We ran B3LYP-D4/C-PCM on the first transition state in the aqueous oxidation of the Si-H bond of Si(SiH3)(OH)2-H (a cluster model of silicon) by peracetic acid with HF (3 further explicit waters, etchant at 1 mol/L, its parts already together, multistep oxidation; at this point: Si-O forms and 3 H transfers) and found that its Si–H(leaving group) distance is 1.479 angstrom, its modulus of the imaginary frequency ωi is 443 cm⁻¹, its length of the partially formed Si-O bond is 1.956 angstrom and its forming bond–leaving group bond angle is 89 deg.
We ran harmonic transition-state theory on r²SCAN+rVV10//rev-vdW-DF2 on CH2NH2* dissociation to CH2NH* + H* on the Ti5Si3(0001) surface exposing both Si and Ti (remark: the same calculation in rev-vdW-DF2 missed its lab check on barriers; run without spin, with rev-vdW-DF2's change with spin added; the program warned about an electronic state) and found that its log10 of the forward rate constant in s⁻¹ at 200 °C is 1.3, its log10 of the forward rate constant in s⁻¹ at 300 °C is 3.4, its log10 of the forward rate constant in s⁻¹ at 400 °C is 4.9 and its log₁₀(k_−1/s⁻¹), reverse step, per site with θ = 1 for each reacting adsorbate, T = 300 °C is -6.2.
When C on Ga's site with added H near the interface of Al2O3 on GaN(0001) (3.3 Å into the GaN from interface 1, the Ga face, (0001), of GaN against Al2O3) is calculated with HISS (remark: one site in one model; a metastable level in HSE06; the passivant doesn't stay bonded at the defect; includes a wider rearrangement of the stack; involves a charge at which the stack's own anions bond to each other; the same calculation in HSE06 missed its lab check), the +4/+3 trap level above the GaN valence band edge is 2.00 eV.
We ran r²SCAN molecular dynamics on the recoil ejection of Si from the surface of initially bare β-Si3N4(10-10), then modified (2 N replaced by 3 O: 3.0 per nm²) (kick along the outward normal to the Si atom, which has 1 Si-N and 3 Si-O bonds to the surface and lies 1.04 Å below the highest atom, 1.32 nm² cell at 0 K, one trajectory after a recoil of 22.08 eV) and found that its net upward shift of the silicon atom 42.68 fs into the trajectory is 3.54 angstrom, its net upward shift of the silicon atom 54.22 fs into the trajectory is 4.05 angstrom, its net upward shift of the silicon atom 67.65 fs into the trajectory is 4.55 angstrom and its net upward shift of the silicon atom 82.33 fs into the trajectory is 5.04 angstrom.
We ran G0W0@ωB97X-D3(BJ)//ωB97X-D3(BJ) on gaseous Hf(MeCp)(NMe2)2 (name: bis(dimethylamido)(methylcyclopentadienyl)hafnium) (remark: not checked against measurements) and found that its ionisation energy of occupied level 7, counted from the highest, degenerate levels grouped is 12.5 eV, its ionisation energy of occupied level 8, counted from the highest, degenerate levels grouped is 12.7 eV, its ionisation energy of occupied level 9, counted from the highest, degenerate levels grouped is 12.8 eV, its ionisation energy of occupied level 10, counted from the highest, degenerate levels grouped is 13.3 eV, its ionisation energy of occupied level 11, counted from the highest, degenerate levels grouped is 13.5 eV and its ionisation energy of occupied level 12, counted from the highest, degenerate levels grouped is 14.5 eV.
We ran ωB97M-V/SMD//B3LYP-D4 on the first transition state in the aqueous cleavage of the Si-C bond of SiF3-C2H5 (a cluster model of a low-k film, as made or after a plasma) by OH⁻ (3 further explicit waters, etchant at 1 mol/L, associative path; at this point: Si-O forms and H transfer) and found that its Si-C Wiberg bond order (bond to the leaving group) is 0.82, its charge of the central Si in Knizia's intrinsic atomic orbital scheme is 2.00 e, its IAO partial charge of the leaving carbon atom is -0.76 e and its WBI(Si–O, forming) is 0.06.
We ran transition-state theory on rev-vdW-DF2 on r²SCAN+rVV10 geometries on one N2 molecule in vitreous SnO2 (remark: not checked against measurements; a learned potential made the glass; for the intact gas, which may also react with the glass; uncertain by an order of magnitude or more; a real film may be far more permeable; in some cells a lower path may be missing, or what the saddle joins is unconfirmed, or the top is approximate, as no saddle converged) and found that its dilute-gas permeability at 25 °C (log10 of the value in mol/(m s Pa), median of 5 cells) is -99.8, its dilute-gas permeability at 200 °C (log10 of the value in mol/(m s Pa), median of 5 cells) is -68.8 and its dilute-gas permeability at 400 °C (log10 of the value in mol/(m s Pa), median of 5 cells) is -53.0.
We ran LAK ΔSCF on r²SCAN geometries on a Ga atom (neighbours O at 1.82, 1.86, 1.88 and 1.97 Å; nearest metal Ga at 2.75 Å; 2.55 Å from the defect) at an O vacancy (charge +2; the missing O was bonded to 1 In and 2 Ga; nearest metals Ga at 2.4 Å, Ga at 2.6 Å, In at 2.6 Å, In at 3.0 Å and Ga at 3.1 Å) in amorphous In-Ga-O with In:Ga = 1:5 (remark: not checked against measurements; a learned potential made the glass; includes a lasting rearrangement of the glass; without the cell's charged background, about 0.2 eV higher per unit of positive charge) and found that its Ga 2p XPS binding energy shift vs. the mean over Ga atoms in the defect-free film is 0.58 eV.
We ran transition-state theory on HSE06-D3(BJ)//r²SCAN+rVV10 on the reaction GeH4(g) + Cl* → GeH3* + HCl(g) (exchange with a surface group; the two bonds swap partners) at a surface Ge atom on Ge(001)-(2×1):Cl (2.56 nm² supercell) (remark: not checked against measurements) and found that its decadic logarithm of the rate per available site in 1/s, from the gas phase over the barrier, at 1 Torr and 300 °C is -7.8, its decadic logarithm of the rate per available site in 1/s, from the gas phase over the barrier, at 1 Torr and 400 °C is -6.2, its decadic logarithm of the rate per available site in 1/s, from the gas phase over the barrier, at 1 Torr and 500 °C is -5.0 and its log10 of the rate constant in s⁻¹ from the adsorbed state at 300 °C is -0.1.
When a shorted capacitor of tetragonal (P4mm) PbZr0.5Ti0.5O3 (001) between V(001) electrodes (17 cation planes thick, ending in (Zr,Ti)O2, ordered alloy, bcc V strained to fit the film, abrupt single-domain model) is calculated with r²SCAN+rVV10 (remark: not checked against measurements; the electrode is strained by up to 5.3%; carriers spilled into the film in r2SCAN+rVV10, so barriers and fields reflect a pinned band edge, not the interface), the out-of-plane zero-field polarization of the structure at the film center is 83.0 μC/cm² and the D (mid-film) is 82.6 μC/cm².
When Cu at the Σ5 (310)[001] symmetric tilt boundary in body-centred cubic W (sitting substitutionally on W positions, solute excess counted as 6.3 solute atoms per nm²) is calculated with DFT-r2SCAN (remark: the solute changed the boundary's structure), the shortest copper-tungsten distance is 2.50 angstrom, the Bader-analysis charge state of the copper solute (negative = electrons gained) is -0.73 e and the additional expansion perpendicular to the boundary plane vs. the clean boundary is -0.53 angstrom.
When the aqueous cleavage of the Si-N bond of Si(SiH3)2(NH2)-NHSiH3 (a cluster model of silicon-rich nitride) by water (+3 explicit H2O, pure H2O, associative) is calculated with r²SCAN-D4/SMD//B3LYP-D4 (remark: this method missed its lab check; the change with temperature is unreliable; ωB97M-V's Si-N barriers are far below those from measured etch rates), the log10 of the pseudo-first-order Eyring rate constant per bond in s⁻¹ at 80 °C in pure water is 2.0 and the log10 of the pseudo-first-order Eyring rate constant per bond in s⁻¹ at 160 °C in pure water is 2.4.
When the reaction Ni(iPr-dad)2* → Ni(CH3CH(CH3)NCHCHNC(CH3)CH3)(iPr-dad)* + H* on Ni/Si-terminated NiSi(111) precovered with 1.3 N(CH3)2 per nm² (1.54 nm² cell, iPr-dad: 1,4-diisopropyl-1,4-diazabutadiene) is calculated with harmonic transition-state theory on optB88-vdW//rev-vdW-DF2 (remark: the same calculation in rev-vdW-DF2 missed its lab check on clean surfaces' barriers; any barrier to entering the layer is left out; may be too fast, as any rise to the separated fragments isn't counted), the log10 of the reactive sticking probability at 300 °C, assuming no blocking by the layer is 0.0.
We ran r²SCAN+rVV10 on titanium-doped tetragonal-phase Hf0.25Zr0.75O2 (P42/nmc), doping level 6.25% of cation sites (zero external stress, random alloy modelled by one Zr23Hf7Ti2O64 SQS) (remark: this method missed its lab check) and found that its energy above the polar orthorhombic phase (Pca2_1) is 29.4 meV per formula unit.
We ran rev-vdW-DF2 on N(CH3)2-precovered (2.9 nm⁻²), Al-terminated Al3Ti(110) with adsorbed Al(C2H5)3 (supercell area of 1.4 nm²) (remark: it may split as it lands) and found that its net Bader charge of the adsorbate is -0.26 e, its ΔWF on adsorption is 0.39 eV and its maximum harmonic vibrational wavenumber of the adsorbate is 3018 cm⁻¹.
When the reaction Rh(EtCp)(chd)* → Rh(cyclo[CH2CHCHCHCHCH])(EtCp)* + H* on Rh(111) precovered with 7.6 CO per nm² (1.57 nm² cell, chd: 1,3-cyclohexadiene) is calculated with harmonic transition-state theory on rev-vdW-DF2 (remark: this method missed its lab check on clean surfaces' barriers; may be too fast, as any rise to the separated fragments isn't counted), the log10 of the forward rate constant in s⁻¹ at 200 °C is 6.2, the log10 of the forward rate constant in s⁻¹ at 300 °C is 7.4 and the log10 of the forward rate constant in s⁻¹ at 400 °C is 8.3.
When one N2 molecule in vitreous As2Se3 (lowest-energy interstitial site of one cell, centre 2.93 Å from the nearest pristine host atom, shortest contact with the host N···Se 3.33 Å) is calculated with PBE0-D3(BJ) on r²SCAN+rVV10 geometries (remark: not checked against measurements; a learned potential made the glass), the binding energy of the dissolved species in the host (free gas as zero, negative if bound) is -0.23 eV.
When an N atom (in NH2; bonded to 2 H, and to In of the surface) of the adsorbed product of the step NH3 → NH2* + H* (NH3 dissociates at a bond to H) on clean InP(110) (θ = 0.68 nm⁻²) is calculated with HSE06 ΔSCF on r²SCAN+rVV10 geometries (remark: its lab check passed, but had no case like this; the product may have lower forms), the N 1s core-level binding energy (CLBE, from the surface's pre-adsorption vacuum level, aligned to one measured peak) is 401.48 eV.
When an O atom (bonded to 3 Ga at 1.86 to 1.97 Å) in amorphous-phase Ga2O3 (pristine, quenched model 6) is calculated with DFT-r2SCAN (remark: such values missed their lab check; a learned potential made the glass), the oxygen-17 quadrupolar coupling C_Q is 4.31 MHz and the asymmetry ηQ of the quadrupole coupling tensor is 0.50.
We ran HSE06 ΔSCF on r²SCAN+rVV10 geometries on a Si atom (in C6H15O6Si; bonded to 3 O, and to O of the surface) of the adsorbed product of the step O-Si(OEt)3* + O3 → O-Si(OEt)2(OCHMe-OOOH)* (earlier: Si(OEt)4 binds at O-H and loses OEt as EtOH) on silanol-terminated SiO2 (α-cristobalite, (101) face) with 4.9 single ≡Si–OH sites per nm² (θ = 0.61 nm⁻²) (remark: its lab check passed, but had no case like this; the product may have lower forms) and found that its Si 2p3/2 core-level binding energy (CLBE, from the surface's pre-adsorption vacuum level, aligned to one measured peak) is 108.74 eV and its XPS chemical shift of Si 2p3/2 from the substrate component is 0.05 eV.
We ran r²SCAN+rVV10 on layered hexagonal (held flat) AlN with Mg on 25% of the cation sites and Zr on 25% of the cation sites, with the dopants filling adjacent basal planes in turn (Al24Mg12Zr12N48 cell at its equilibrium lattice parameters) and found that its CN_eff(N) is 4.5 and its average bond distance of N to its bonded neighbors is 2.045 angstrom.
When the band of the torsion of CH3 bonded to C (mixed with the skeletal bend at N bonded to two C and Si; one mode per cell) at the reacting site before the step O-H* + O-SiH2(NEt2)* → (O)2SiH2* + HNEt2 (earlier: SiH2(NEt2)2 binds at O-H and loses NEt2 as HNEt2) on amorphous InGaZnO4 with 6.9 OH per nm² (1.2 nm² cell) is calculated with DFT-PBEsol (remark: such values missed their lab check in r2SCAN+rVV10; one small patch, and a learned potential made the glass), the wave number (harmonic) is 312 cm⁻¹.
We ran optB86b-vdW on r²SCAN geometries on Ta on Ti's site in TiSi2 (space group Cmcm) (remark: not checked against measurements) and found that its heat of solution of tantalum (references: bulk Ta and bulk Ti) is 0.76 eV.
When a surface Hf atom (bonded to 5 O and N, and to O of the adsorbate; 1.2 Å below the adsorbate-free surface's top heavy atom) beside reacted H2O (split into OH (on Hf) and H (on N)) on aminated (001) surface of monoclinic HfO2 with 3.8 bridging NH2 and 3.8 bridging OH groups per nm² (θ = 0.95 nm⁻²) is calculated with PBEsol ΔSCF on r²SCAN+rVV10 geometries (remark: its lab check passed, but had no case like this; the surface is metastable, as it has a lower form; its calibration, in a metal, may not carry over; other products may be lower; less sure for a transition metal in a compound), the Hf 4f7/2 core-level binding energy (CLBE, from the surface's pre-adsorption vacuum level, aligned to one measured peak) is 20.38 eV.